Crystal  Case  Theory  Remark  Result
bare TiN(100)  WOCl4 adsorbed on a full inhibitor layer of butanethiol (bound by BuSH → C4H9S* + ½ H2; 5.6 per nm²), 1.78 nm² cell  transition-state theory on rev-vdW-DF2//r²SCAN+rVV10  not checked against measurements; the adsorbed precursor is ionized, so this holds only at about one per cell; the reference layer relaxed to a lower form; with estimated vibrations  Arrhenius activation energy of molecular desorption (400 °C) 0.50 eV; log10 of the rate constant of molecular desorption in s⁻¹ (250 °C) 11.8; log10 of the rate constant of molecular desorption in s⁻¹ (400 °C) 13.0
amorphous SiO2 with 4.1 OH/nm²  trihydrido(trimethylamine)aluminium adsorbed on a full inhibitor layer of (dimethylamino)trimethylsilane (bound by SiMe3(NMe2) + H* → SiC3H9* + C2H7N; 2.8 per nm²), less one molecule per cell,, 1.45 nm² cell  transition-state theory on optB88-vdW//r²SCAN+rVV10  not checked against measurements; one patch of a glass that a learned potential made; the slab has a lower form; with estimated vibrations  Arrhenius activation energy of molecular desorption (250 °C) 0.72 eV; log10 of the rate constant of molecular desorption in s⁻¹ (150 °C) 7.8; log10 of the rate constant of molecular desorption in s⁻¹ (250 °C) 9.5; log10 of the rate constant of molecular desorption in s⁻¹ (350 °C) 10.6
Ru(0001)-(2×2)-O (0.25 ML, hcp sites)  bis(ethylcyclopentadienyl)ruthenium adsorbed on a full inhibitor layer of (dimethylamino)trimethylsilane (bound by SiMe3(NMe2) → SiC3H9* + C2H6N*; 1.1 per nm²), less one molecule per cell,, 1.76 nm² cell  transition-state theory on r²SCAN+rVV10  not checked against measurements; with estimated vibrations  Arrhenius activation energy of molecular desorption (250 °C) 1.55 eV; log10 of the prefactor of molecular desorption in s⁻¹ (250 °C) 17.3; log10 of the rate constant of molecular desorption in s⁻¹ (150 °C) -1.2; log10 of the rate constant of molecular desorption in s⁻¹ (250 °C) 2.3; log10 of the rate constant of molecular desorption in s⁻¹ (350 °C) 4.7
amorphous HfO2 with 6.7 OH/nm²  bis(ethylbenzene)molybdenum adsorbed, 1.19 nm² cell  transition-state theory on rev-vdW-DF2//r²SCAN+rVV10  not checked against measurements; crowded by its periodic images; one patch of a glass that a learned potential made  Arrhenius activation energy of molecular desorption (250 °C) 1.03 eV; log10 of the rate constant of molecular desorption in s⁻¹ (150 °C) 5.5; log10 of the rate constant of molecular desorption in s⁻¹ (250 °C) 7.9; log10 of the rate constant of molecular desorption in s⁻¹ (350 °C) 9.5; log10 of the rate constant of molecular desorption in s⁻¹ (450 °C) 10.6
native oxide of molybdenum, modeled as amorphous MoO3 with 4.1 OH per nm²  MoCl5 adsorbed on a full inhibitor layer of bis(dimethylamino)dimethylsilane (bound by SiMe2(NMe2)2 + H* → SiC4H12N* + C2H7N; 2.0 per nm²), less one molecule per cell,, 1.46 nm² cell  transition-state theory on optB88-vdW//r²SCAN+rVV10  not checked against measurements; it binds more strongly between the inhibitors; one patch of a glass that a learned potential made; rates may be too high at low temperature; with estimated vibrations  Arrhenius activation energy of molecular desorption (400 °C) 1.45 eV; log10 of the rate constant of molecular desorption in s⁻¹ (250 °C) 3.3; log10 of the rate constant of molecular desorption in s⁻¹ (400 °C) 6.4; log10 of the rate constant of molecular desorption in s⁻¹ (550 °C) 8.4
W(110) (clean surface)  MoCl5 adsorbed on a full inhibitor layer of octylphosphonic acid (bound by OctPO3H2 → PC8H18O3* + ½ H2; 5.4 per nm²), 1.48 nm² cell  transition-state theory on optB88-vdW//r²SCAN+rVV10  not checked against measurements; each molecule is taken to wait as the bound ion; the adsorbed precursor is ionized, so this holds only at about one per cell; with estimated vibrations  Arrhenius activation energy of molecular desorption (400 °C) 1.59 eV; log10 of the rate constant of molecular desorption in s⁻¹ (250 °C) 1.5; log10 of the rate constant of molecular desorption in s⁻¹ (400 °C) 5.0; log10 of the rate constant of molecular desorption in s⁻¹ (550 °C) 7.1
Cu(100) (clean surface)  MoCl5 adsorbed on a full inhibitor layer of (dimethylamino)trimethylsilane (bound by SiMe3(NMe2) → SiC5H14N* + ½ H2; 2.0 per nm²), less one molecule per cell,, 1.01 nm² cell  transition-state theory on rev-vdW-DF2//r²SCAN+rVV10  not checked against measurements; with estimated vibrations  Arrhenius activation energy of molecular desorption (400 °C) 3.35 eV; log10 of the rate constant of molecular desorption in s⁻¹ (250 °C) -14.7; log10 of the rate constant of molecular desorption in s⁻¹ (400 °C) -7.5; log10 of the rate constant of molecular desorption in s⁻¹ (550 °C) -3.0